| Formula | Space group | System | Method | Remark | Magnetization M [Bohr magnetons per atom] |
|---|---|---|---|---|---|
| tetragonal Fe₂MnGeN | I4/mcm | - | vdW-DF2 | not the ground state | 0.17 |
| tetragonal Fe₅Pt₂Pd₂Ni | P4mm | (110) facet, 3.7 Å film | DFT-HSE06 | - | 1.90 |
| Nb5WMn4 | P4/mmm | (110) surface, 6.5 Å film | DFT-r2SCAN | - | 0.70 |
| Zr2Ir2FeNiAl2 | P-4m2 | - | DFT-PBEsol | - | 0.03 |
| sigma-Ni₂P₂O₇ | P2₁/c | - | BEEF-vdW | not the ground state | 0.36 |
| orthorhombic Fe₂Pd₆Cu | Fmmm | (010) facet, 10.9 Å film | DFT-PBEsol | - | 0.93 |
| monoclinic HfZrV₂Se₈ | C2/m | two-dimensional structure, 2 layers | r2SCAN+D3(BJ) | - | 0.19 |
| CoNiCu4 | Cm | - | DFT-PBEsol | - | 0.28 |
| tetragonal TiAu₂Cu | P4/mmm | (110) facet, 6.3 Å film | DFT-PBEsol | doubtful | 0.02 |
| K2IrCl2Br4 | C2/m | (001) surface, 17.5 Å film | DFT-PBEsol | - | 0.11 |
| rhombohedral Fe₂Co₂Al | R-3m | (0001) facet, 12.3 Å film | DFT-PBEsol | - | 1.51 |
| tetragonal FePt₂Au | P4/mmm | (110) facet, 5.9 Å film | v2-sregTM | - | 1.02 |
| LaFeSi2 | Cmcm | (001) surface, 6.0 Å film | DFT-r2SCAN | - | 0.51 |
| tetragonal MgCoSn | P4/nmm | - | DFT (LDA) | - | 0.00 |
| tetragonal Nb₂MoCo | P4/mmm | (110) facet, 4.5 Å film | DFT-PBEsol | - | 0.00 |
| monoclinic Ti₃MoS₄Se₂Te₂ | Cm | - | r2SCAN+D3(BJ) | - | 0.17 |
| monoclinic Cs₄RhO₄ | C2/m | (010) facet, 9.9 Å film | PBEsol+SOC | doubtful | 0.11 |
| tetragonal MnCo₅Ga₄ | P4/mmm | (110) facet, 8.0 Å film | DFT-r2SCAN | doubtful | 0.67 |
| tetragonal NaLiMnI₄ | I-4 | - | DFT-PBEsol | - | 0.71 |
| tetragonal U₂Co₂Al | P4/mbm | (100) facet, 14.0 Å film | DFT-PBEsol | - | 0.26 |
| tetragonal Rh₂CoSn | I4/mmm | (100) facet, 6.0 Å film | DFT-PBEsol | - | 0.58 |
| Co2Pt | - | (110) film, about 7 Å thick ({100} on the underlying cubic axes), with Ni for the outermost Co | BEEF-vdW | - | 0.97 |
| MnPd2Al4 | C2/m | - | r2SCAN+SOC | - | 0.51 |
| rhombohedral MnPt₃Sb₈ | R-3 | (0001) facet, 7.4 Å film | DFT-HSE06 | not the ground state | 0.21 |